First-principles data

LAK on r2SCAN geometries predicts that a Ga atom (neighbours O at 1.84, 1.84 and 1.86 Å; nearest metal Ga at 2.70 Å; 1.93 Å from the defect) with the most spin in its sphere at an O vacancy holding one H (charge 0; as H on metal; the missing O was bonded to 3 Ga and 1 Zn; nearest metals Ga at 1.6 Å, Ga at 1.9 Å, Ga at 2.0 Å, Zn at 2.6 Å and Ga at 3.5 Å) in amorphous gallium zinc oxide with an atomic Ga:Zn ratio of 5:1 (remark: not checked against measurements; a learned potential made the glass; the isotropic part lacks core polarization; this form is never the stable one in HSE06) has a Fermi contact term of the ⁶⁹Ga nucleus of 2125 MHz, a smallest-magnitude principal value of the ⁶⁹Ga hyperfine tensor of 2042 MHz, an intermediate-magnitude principal value of the ⁶⁹Ga hyperfine tensor of 2046 MHz and a largest-magnitude principal component of the gallium-69 hyperfine interaction of 2287 MHz.